Task: estimate the DFT-PBEsol result for Pb4SSe4Sr (space group #71).
Answer: formation energy per atom -0.84 eV per atom